Compound, Space group, Case, Functional, Remark, Result, expt.
Li4Mn3O6, #1, -, PBE+U, -, V/N 10.6 Å^3/atom, -
WSSe, -, "two-dimensional structure, +4% uniaxial strain along the shortest lattice vector, other dimensions fixed", GFN1-xTB (tight binding), -, electron effective mass m* 0.40 m0, -
PbSb2O6, R3, -, PBEsol, -, K0 56 GPa, -
zinc-blende InP, F-43m, -, GW (G0W0@LDA), -, computed minimum direct energy gap 1.164 eV, "band gap 1.34 eV (zincblende, 300 K, direct)"
Si6CSn5, #8, -1.2% [100] uniaxial strain, PBE, -, V/N 22.2 Å^3/atom, -
Ge3Si3N8, #6, +1.5% isotropic strain within the (001) plane, r2SCAN, -, longest Si–neighbour distance in the first coordination sphere 1.799 Å; lattice strain perpendicular to the (001) planes -1.142 %, -
W2TiRuO8, #6, "(001) in-plane biaxial strain of +1.5%, no out-of-plane cell relaxation", r2SCAN, -, density of electronic states g(E) within roughly 0.4 eV on either side of the Fermi level 0.386 states/eV per atom, -
CaPb3Se2S2, #123, -, PBEsol, doubtful: the gap is so narrow that the bands may be crossed or inverted, computed bandgap 0.10 eV, -
Zr2V2WRe, #12, strained +4.5% in shear between [010] and [100], PBEsol, -, density of electronic states g(E) within roughly 0.2 eV on either side of the Fermi level 0.789 states/eV per atom; strain energy per atom 7.486 meV atom⁻¹; tangential stress 3.226 GPa, -
HfZrSnO6, #156, pressure: 5 GPa, PBEsol, -, directional harmonic mean hole mass ⟨1/mh*⟩⁻¹ 0.973 m0, -
In3TeSeS, -, two-dimensional structure, revPBE, -, ionization potential 5.69 eV, -
rock-salt KBr, Fm-3m, at 4 GPa, r2SCAN, -, directional harmonic mean hole mass ⟨1/mh*⟩⁻¹ 1.119 m0; m.p. 1328 K, "KBr (cubic, Fm-3m) at ambient pressure: melting point 730 °C (single crystal)"